First-principles data

CdPb3Zr5 [#193], r²SCAN geometry by r2SCAN+SOC + Boltzmann transport with a constant mean free path (remark: not checked against measurements) -> transverse orbital magnetoresistance Δρ/ρ (averaged over three axes, with field times mean free path at 100 T nm) 2.7 %, transverse orbital magnetoresistance Δρ/ρ (averaged over three axes, with field times mean free path at 1000 T nm) 76 %, longitudinal orbital magnetoresistance Δρ/ρ (averaged over three axes, with field times mean free path at 100 T nm) 1.5 %, longitudinal orbital magnetoresistance Δρ/ρ (averaged over three axes, with field times mean free path at 1000 T nm) 27 %
Ni3Te2 [#11], r²SCAN meta-GGA geometry, axes labelled c, a, b from longest to shortest by PBEsol + Boltzmann transport with a constant mean free path (remark: not checked against measurements) -> transverse orbital magnetoresistance Δρ/ρ (averaged over three axes, with field times mean free path at 100 T nm) 2.6 %, transverse orbital magnetoresistance Δρ/ρ (averaged over three axes, with field times mean free path at 1000 T nm) 58 %, longitudinal orbital magnetoresistance Δρ/ρ (averaged over three axes, with field times mean free path at 100 T nm) 1.4 %, longitudinal orbital magnetoresistance Δρ/ρ (averaged over three axes, with field times mean free path at 1000 T nm) 28 %
GaPd2 [#62], r²SCAN meta-GGA geometry, axes labelled c, a, b from longest to shortest by LAK + Boltzmann transport with a constant mean free path (remark: not checked against measurements) -> transverse orbital magnetoresistance Δρ/ρ (averaged over three axes, with field times mean free path at 100 T nm) 2.0 %, transverse orbital magnetoresistance Δρ/ρ (averaged over three axes, with field times mean free path at 1000 T nm) 49 %, longitudinal orbital magnetoresistance Δρ/ρ (averaged over three axes, with field times mean free path at 100 T nm) 1.2 %, longitudinal orbital magnetoresistance Δρ/ρ (averaged over three axes, with field times mean free path at 1000 T nm) 22 %
CdTi2 [#139], r²SCAN geometry by PBEsol + Boltzmann transport with a constant mean free path (remark: not checked against measurements) -> transverse orbital magnetoresistance Δρ/ρ (averaged over three axes, with field times mean free path at 100 T nm) 1.4 %, transverse orbital magnetoresistance Δρ/ρ (averaged over three axes, with field times mean free path at 1000 T nm) 52 %, longitudinal orbital magnetoresistance Δρ/ρ (averaged over three axes, with field times mean free path at 100 T nm) 0.55 %, longitudinal orbital magnetoresistance Δρ/ρ (averaged over three axes, with field times mean free path at 1000 T nm) 17 %
purple plague (AuAl2) [Fm-3m], r2SCAN structure by PBEsol + Boltzmann transport with a constant mean free path (remark: not checked against measurements) -> transverse orbital magnetoresistance Δρ/ρ (averaged over three axes, with field times mean free path at 100 T nm) 0.80 %, transverse orbital magnetoresistance Δρ/ρ (averaged over three axes, with field times mean free path at 1000 T nm) 22 %, longitudinal orbital magnetoresistance Δρ/ρ (averaged over three axes, with field times mean free path at 100 T nm) 0.82 %, longitudinal orbital magnetoresistance Δρ/ρ (averaged over three axes, with field times mean free path at 1000 T nm) 18 %
LaMg2Cu9 [P63/mmc], r2SCAN structure by PBEsol + Boltzmann transport with a constant mean free path (remark: not checked against measurements) -> transverse orbital magnetoresistance Δρ/ρ (averaged over three axes, with field times mean free path at 100 T nm) 9.2 %, transverse orbital magnetoresistance Δρ/ρ (averaged over three axes, with field times mean free path at 1000 T nm) 160 %, longitudinal orbital magnetoresistance Δρ/ρ (averaged over three axes, with field times mean free path at 100 T nm) 3.1 %, longitudinal orbital magnetoresistance Δρ/ρ (averaged over three axes, with field times mean free path at 1000 T nm) 37 %
hexagonal Laves phase Al2Hf, r²SCAN geometry by HSE06 + Boltzmann transport with a constant mean free path (remark: not checked against measurements) -> transverse orbital magnetoresistance Δρ/ρ (averaged over three axes, with field times mean free path at 100 T nm) 7.1 %, transverse orbital magnetoresistance Δρ/ρ (averaged over three axes, with field times mean free path at 1000 T nm) 160 %, longitudinal orbital magnetoresistance Δρ/ρ (averaged over three axes, with field times mean free path at 100 T nm) 3.6 %, longitudinal orbital magnetoresistance Δρ/ρ (averaged over three axes, with field times mean free path at 1000 T nm) 36 %
Na [Im-3m], r2SCAN structure by LAK + Boltzmann transport with a constant mean free path (remark: not checked against measurements) -> transverse orbital magnetoresistance Δρ/ρ (averaged over three axes, with field times mean free path at 100 T nm) 0.00 %, transverse orbital magnetoresistance Δρ/ρ (averaged over three axes, with field times mean free path at 1000 T nm) 0.001 %, longitudinal orbital magnetoresistance Δρ/ρ (averaged over three axes, with field times mean free path at 100 T nm) 0.00 %, longitudinal orbital magnetoresistance Δρ/ρ (averaged over three axes, with field times mean free path at 1000 T nm) 0.00 %
La10O3Si8 [#191], r²SCAN geometry by HSE06 + Boltzmann transport with a constant mean free path (remark: not checked against measurements) -> transverse orbital magnetoresistance Δρ/ρ (averaged over three axes, with field times mean free path at 100 T nm) 5.6 %, transverse orbital magnetoresistance Δρ/ρ (averaged over three axes, with field times mean free path at 1000 T nm) 110 %, longitudinal orbital magnetoresistance Δρ/ρ (averaged over three axes, with field times mean free path at 100 T nm) 3.4 %, longitudinal orbital magnetoresistance Δρ/ρ (averaged over three axes, with field times mean free path at 1000 T nm) 39 %
As3Ba [#12], DFT structure at the r2SCAN level, a axis longest and c shortest by PBEsol + Boltzmann transport with a constant mean free path (remark: not checked against measurements; without dispersion, so weakly bound layers or chains may lie too far apart; it has a gap, or nearly one, in some functional, so may be no metal) -> transverse orbital magnetoresistance Δρ/ρ (averaged over three axes, with field times mean free path at 100 T nm) 2.9 %, transverse orbital magnetoresistance Δρ/ρ (averaged over three axes, with field times mean free path at 1000 T nm) 110 %, longitudinal orbital magnetoresistance Δρ/ρ (averaged over three axes, with field times mean free path at 100 T nm) 1.1 %, longitudinal orbital magnetoresistance Δρ/ρ (averaged over three axes, with field times mean free path at 1000 T nm) 12 %
Al3Ir [P63/mmc], r2SCAN structure by r2SCAN + Boltzmann transport with a constant mean free path (remark: not checked against measurements) -> transverse orbital magnetoresistance Δρ/ρ (averaged over three axes, with field times mean free path at 100 T nm) 0.40 %, transverse orbital magnetoresistance Δρ/ρ (averaged over three axes, with field times mean free path at 1000 T nm) 24 %, longitudinal orbital magnetoresistance Δρ/ρ (averaged over three axes, with field times mean free path at 100 T nm) 0.082 %, longitudinal orbital magnetoresistance Δρ/ρ (averaged over three axes, with field times mean free path at 1000 T nm) 3.1 %
AgGeLi2 [#166], r²SCAN geometry by LAK + Boltzmann transport with a constant mean free path (remark: not checked against measurements) -> transverse orbital magnetoresistance Δρ/ρ (averaged over three axes, with field times mean free path at 100 T nm) 1.7 %, transverse orbital magnetoresistance Δρ/ρ (averaged over three axes, with field times mean free path at 1000 T nm) 55 %, longitudinal orbital magnetoresistance Δρ/ρ (averaged over three axes, with field times mean free path at 100 T nm) 1.4 %, longitudinal orbital magnetoresistance Δρ/ρ (averaged over three axes, with field times mean free path at 1000 T nm) 21 %
Au3Rb2 [#71], structure optimized with r2SCAN, axes chosen so that c > b > a by r2SCAN + Boltzmann transport with a constant mean free path (remark: not checked against measurements) -> transverse orbital magnetoresistance Δρ/ρ (averaged over three axes, with field times mean free path at 100 T nm) 1.0 %, transverse orbital magnetoresistance Δρ/ρ (averaged over three axes, with field times mean free path at 1000 T nm) 24 %, longitudinal orbital magnetoresistance Δρ/ρ (averaged over three axes, with field times mean free path at 100 T nm) 0.47 %, longitudinal orbital magnetoresistance Δρ/ρ (averaged over three axes, with field times mean free path at 1000 T nm) 8.7 %
SbSnTi [#70], structure optimized with r2SCAN, axes chosen so that c > b > a by PBEsol + Boltzmann transport with a constant mean free path (remark: not checked against measurements) -> transverse orbital magnetoresistance Δρ/ρ (averaged over three axes, with field times mean free path at 100 T nm) 2.3 %, transverse orbital magnetoresistance Δρ/ρ (averaged over three axes, with field times mean free path at 1000 T nm) 50 %, longitudinal orbital magnetoresistance Δρ/ρ (averaged over three axes, with field times mean free path at 100 T nm) 1.0 %, longitudinal orbital magnetoresistance Δρ/ρ (averaged over three axes, with field times mean free path at 1000 T nm) 19 %
MgNi2P [#62], DFT structure at the r2SCAN level, a axis longest and c shortest by r2SCAN + Boltzmann transport with a constant mean free path (remark: not checked against measurements) -> transverse orbital magnetoresistance Δρ/ρ (averaged over three axes, with field times mean free path at 100 T nm) 4.2 %, transverse orbital magnetoresistance Δρ/ρ (averaged over three axes, with field times mean free path at 1000 T nm) 87 %, longitudinal orbital magnetoresistance Δρ/ρ (averaged over three axes, with field times mean free path at 100 T nm) 1.7 %, longitudinal orbital magnetoresistance Δρ/ρ (averaged over three axes, with field times mean free path at 1000 T nm) 26 %
Pb2Bi2Te5 [P-3m1], r2SCAN structure by PBEsol + Boltzmann transport with a constant mean free path (remark: not checked against measurements; without dispersion, so weakly bound layers or chains may lie too far apart; its Fermi surface is small, so slight doping could change this greatly; it has a gap, or nearly one, in some functional, so may be no metal) -> transverse orbital magnetoresistance Δρ/ρ (averaged over three axes, with field times mean free path at 100 T nm) 20 %, transverse orbital magnetoresistance Δρ/ρ (averaged over three axes, with field times mean free path at 1000 T nm) 450 %, longitudinal orbital magnetoresistance Δρ/ρ (averaged over three axes, with field times mean free path at 100 T nm) 15 %, longitudinal orbital magnetoresistance Δρ/ρ (averaged over three axes, with field times mean free path at 1000 T nm) 140 %